Ba2CdSeO6 in Fm-3m was studied in GW (G₀W₀@r2SCAN), where its calculated energy gap equals 1.60 eV.

Within rSCAN, CuAl in Pm-3m (+2.4% biaxial strain in the (001) plane, other dimensions held) is found to have a calculated energy gap of 0.00 eV. In experiments on unstrained CuAl (body-centered orthorhombic), the band gap is 0 eV (metallic, no gap).